[Ti(C₄H₄O₆)(H₂O)₄]⁺ cation in water, octahedral, doublet, ligand bound by 1 alcohol O and 1 carboxyl O, protonated at alcohol O and carboxyl O; ligand, in any protonation state: L-tartrate; ωB97M-V/SMD//B3LYP-D4 with no outer waters; Wiberg index of the Ti–O_alc bond to the ligand 0.88; WBI(Ti–O_carboxyl) 0.41; lowest Ti–O(H2O) WBI 0.30; highest WBI among the Ti–H2O bonds 0.36